{"compound": "Al(EtCp)Cl2 adsorbed on Al/Ru-terminated RuAl(110)", "method": "rev-vdW-DF2", "remark": "this method missed its lab check on binding energies; an adsorbate's ring lies on the surface, and has nearly left its metal", "harmonic Gibbs free energy of adsorption at 10 Pa and 200 °C [eV]": -1.99, "harmonic Gibbs free energy of adsorption at 10 Pa and 300 °C [eV]": -1.68, "harmonic Gibbs free energy of adsorption at 10 Pa and 400 °C [eV]": -1.37}
{"compound": "Al(dmap)I2 adsorbed on Al-terminated NiAl(100)", "system": "dmap: 1-dimethylamino-2-propoxide", "method": "optB88-vdW//rev-vdW-DF2", "remark": "the same calculation in rev-vdW-DF2 missed its lab check on binding energies; some starts fell apart, so it may be short-lived", "harmonic Gibbs free energy of adsorption at 10 Pa and 200 °C [eV]": -1.59, "harmonic Gibbs free energy of adsorption at 10 Pa and 300 °C [eV]": -1.29, "harmonic Gibbs free energy of adsorption at 10 Pa and 400 °C [eV]": -0.99}